Simulation summary

| Formula | Case | Theory | Remark | Result |
|---|---|---|---|---|
| Si36N22C28H54 model of a-SiCN:H at 39 at% H | reaction Si-H + H2 → Si-H + H2 of one molecule with one Si-H bond, at one 1.46 Å bond picked for a low product, with the attacked Si bonded to 1 H and 3 N, and the leaving H to 1 Si, before the molecule comes | r2SCAN+rVV10 | the glass is a bond-switching model | Bader charge of the attacked Si 3.00 e; Bader charge of the leaving H -0.70 e |
| porous OSG low-k dielectric (SiCOH) with Si:CH3 = 3:2 (represented by Si27C18O45H54) | reaction Si-CH3 + HF → Si-F + CH4 of one molecule with one Si-CH3 bond, at one 1.84 Å bond picked for a low transition state, with the attacked Si bonded to O at 1.62, O at 1.62, O at 1.63 and C at 1.84 Å, and the leaving C to H at 1.09, H at 1.09, H at 1.10 and Si at 1.84 Å at angles of 110°, 111° and 111° to the bond, in the product | r2SCAN+rVV10 | the glass is a bond-switching model | Bader charge of the attacked Si 3.28 e; Bader charge of the molecule's F -0.85 e |
| amorphous SiO2 | reaction Si-O + CH3OH → Si-OCH3 + H-O of one molecule with one Si-O bond, at one 1.63 Å bond picked for a low transition state, with the attacked Si bonded to 4 O, and the leaving O to 2 Si at an angle of 125° to the bond, in the product | r2SCAN+rVV10 | a learned potential made the glass | Bader charge of the attacked Si 3.24 e; Bader charge of the leaving O -1.49 e; Bader charge of the molecule's O -1.38 e; Bader charge of the transferred H 0.68 e |
| hydrogenated amorphous silicon carbide (SiC:H) with 42% H (modelled as Si40C44H60) | reaction Si-H + H2 → Si-H + H2 of one molecule with one Si-H bond, at one 1.5 Å bond picked for a low product, with the attacked Si bonded to 1 H and 3 C, and the leaving H to 1 Si, at the transition state | r2SCAN+rVV10 | the glass is a bond-switching model; other bonds change too | Bader charge of the attacked Si 2.76 e; Bader charge of the leaving H -0.49 e; Bader charge of the molecule's attacking H -0.34 e; Bader charge of the transferred H 0.07 e |